We ran PBEsol on a neutral Hf vacancy defect (Vac_Hf) in HfTiCo2Cu2Al2 in P-4m2 (supercell size: 32 atoms) and found that its density of electronic states g(E) within roughly 0.4 eV on either side of the Fermi level is 0.737 states/eV per atom, its electron spin polarization in an energy window around EF is -1.64 %, its total magnetization of the cell is 0.681 μ_B and its maximum site-projected spin moment is 0.146 μ_B.

We ran r2SCAN on Zr substituting for Nb in Sc2NbSi2 in P4/mbm (1 in 6) and found that its density of electronic states g(E) within roughly 0.4 eV on either side of the Fermi level is 0.771 states/eV per atom.